Calculated properties

Task: estimate the r2SCAN+U+rVV10 shifted to the HSE06 gap result for Mn2ZrF8·6H2O (space group C2/c).
Answer: refractive index (589 nm, 8° from c) 1.51, refractive index n along [010] at λ = 589 nm 1.51 and RI at 589 nm (almost normal to the bc plane) 1.52

Task: estimate the r2SCAN+rVV10 result for KCd4Sb3 (space group R-3m, rhombohedral).
Answer: ΔE_f -0.2 eV per atom

Task: estimate the r2SCAN+rVV10 result for K3Na2InBr6 (space group C2/m, monoclinic).
Answer: Na–Br nearest-neighbor distance 2.98 Å, K–Br nearest-neighbor distance 3.15 Å and In–Br nearest-neighbor distance 3.22 Å

Q: What does DFT (r2SCAN) give for Ni4IrPt3 (space group C2/m, monoclinic)?
A: The plasma energy ħω_p is 5.57 eV, the Fermi-surface rms average of v_F is 3.98 ×10⁵ m/s, the ρλ is 7.82 ×10⁻¹⁶ Ω m², the lowest plasma frequency ω_p is 5.36 eV, the largest principal plasma frequency is 5.69 eV and the ρ × λ (best axis) is 7.56 ×10⁻¹⁶ Ω m².

Q: What does r2SCAN+U give for PbNiSi2O6 (space group C2/c, monoclinic)?
A: The Pb 6s PDOS per atom integrated over occupied states is 1.9, the VBM-referenced center of mass of the occupied Pb 6s partial DOS is -4.98 eV, the Pb 6p PDOS per atom integrated over occupied states is 0.8, the VBM-referenced center of mass of the occupied Pb 6p partial DOS is -3.75 eV, the Ni 3d PDOS per atom integrated over occupied states is 8.2 and the VBM-referenced center of mass of the occupied Ni 3d partial DOS is -2.74 eV.

Q: What does r2SCAN+U give for Na2BaCrO4 (space group I-42m, tetragonal)?
A: The Ba 5p PDOS per atom integrated over occupied states is 5.9, the VBM-referenced center of mass of the occupied Ba 5p partial DOS is -12.66 eV, the Cr 3d PDOS per atom integrated over occupied states is 4.0, the VBM-referenced center of mass of the occupied Cr 3d partial DOS is -3.58 eV, the O 2p PDOS per atom integrated over occupied states is 5.1 and the VBM-referenced center of mass of the occupied O 2p partial DOS is -3.43 eV.

Q: What does DFT (r2SCAN) give for Cs2AlU3O12 (space group R-3m)?
A: The density of states at the Fermi level with spin-orbit coupling is 0.37 per eV per atom.

Q: What does r2SCAN+rVV10 give for C6H6IKO4S (space group P21/c)?
A: The computed smallest same-k valence-to-conduction gap with SOC is 3.85 eV.